Computed values

zinc-blende aluminum arsenide, -2.4% biaxial strain in the (110) plane | PBE+D4 | hole mass (harmonic mean over directions) 0.255 m_e | energy relative to the unstrained cell 12.65 meV/atom | mean in-plane stress, positive in tension -3.713 GPa
CsKH2F4 (space group I422, No. 97) | LDA | hole mass (harmonic mean over directions) 2.859 m_e
magnesium germanium nitride (space group P3m1, No. 156) | r²SCAN+D3(BJ) (remark: doubtful) | hole mass (harmonic mean over directions) 0.660 m_e
vacancy-ordered double perovskite cesium tin(IV) chloride, at 1.5 GPa | LDA (remark: doubtful) | hole mass (harmonic mean over directions) 1.305 m_e
KLiTe (space group P4/nmm, No. 129), at 1 GPa | GGA-PBEsol (remark: doubtful) | hole mass (harmonic mean over directions) 0.598 m_e
zinc-blende cadmium sulphide (space group F-43m, No. 216), -2.25% biaxial strain in the (111) plane | GLLB-SC | hole mass (harmonic mean over directions) 0.404 m_e [experiment: unstrained CdS (P63mc): hole mass 0.8 m_e (300 K)]
Al3AsSb2 (space group P3m1, No. 156), -1.5% uniaxial strain along [0001] | GGA-PBEsol | hole mass (harmonic mean over directions) 0.191 m_e | energy relative to the unstrained cell 1.936 meV/atom | uniaxial stress, positive in tension -1.489 GPa
CdMg2N2 (space group P-3m1, No. 164) | PBE+D3 (remark: doubtful: the gap is so narrow that the bands may be inverted) | hole mass (harmonic mean over directions) 1.032 m_e